DFT results

When a Ga atom (neighbours O at 1.80, 1.82 and 1.83 Å; nearest metal Ga at 2.59 Å; 1.74 Å from the defect) at an O vacancy holding one H (charge 0; as H on metal; the missing O was bonded to 3 Ga; nearest metals Ga at 1.7 Å, Ga at 1.9 Å, Ga at 2.2 Å, Ga at 3.0 Å and Zn at 3.4 Å) in a-InGaZnO4 (cooling rate 3 K/ps) is calculated with HSE06 on r²SCAN geometries (remark: a learned potential made the glass; this form is never the stable one in HSE06), the net s spin on the atom (in its PAW sphere) is 0.033 electrons, the net p spin on the atom (in its PAW sphere) is 0.071 electrons and the net d spin on the atom (in its PAW sphere) is 0.021 electrons.